First-principles data

Formula; Theory; Remark; Result
film of Ga3Ba on a-SiO2; DFT (r2SCAN); a learned potential made the glass; "Φ_m,eff 2.800 eV; work function Φ of the detached electrode 2.282 eV; unrelaxed work of separation 1.286 J/m²"
film of crystalline Mo3HfC4 on a-Al2O3, with 4.5 O/nm² at the interface; DFT (r2SCAN); "a learned potential made the glass; this method failed its lab check"; Φ_m,eff 4.485 eV
crystalline WN on amorphous HfSiO4; DFT (r2SCAN); "a learned potential made the glass; this method failed its lab check"; Φ_m,eff 4.609 eV
TiW on amorphous HfO2; DFT (r2SCAN); "a learned potential made the glass; this method failed a lab check: effective work function on HfO₂"; Φ_m,eff 3.648 eV